We ran r2SCAN meta-GGA on TaCoRuGa [F-43m] and found that its net magnetization is 0.00 μB per atom.
We ran r2SCAN+U on BaCu₂(TeO₃)₂Cl₂ [P2₁, #4] and found that its net magnetization is 0.00 μB per atom.
We ran r2SCAN+SOC on RbTl(HF₂)₂ [I422, #97] and found that its valence-band spin-splitting energy is 0.00 meV, its magnitude of the conduction-band spin splitting is 35 meV and its spin-splitting parameter α of the conduction band is 0.28 eV Å.
When C₂₈H₁₈N₄O₂ [P1̄, #2] is calculated with r2SCAN+rVV10, the effective electron mass along a direction 8° from [010] is 0.63 m₀, the conduction-band effective mass at 14° from [101̄] is 7.7 m₀ and the CB effective mass me* at 23° from the a* direction is 13 m₀.